- low-density amorphous InGaZnO4 (5.53 g/cm³), O atom (bonded to 2 In and 1 Ga; 2.95 Å from the defect) at interstitial H (charge +1; as a hydroxyl; nearest metals Zn at 2.3 Å, Ga at 2.5 Å, In at 2.6 Å, Zn at 2.8 Å and In at 2.9 Å): r2SCAN meta-GGA (remark: such values missed their lab check; a learned potential made the glass) quadrupole coupling C_Q of ¹⁷O 4.66 MHz, field-gradient asymmetry η 0.38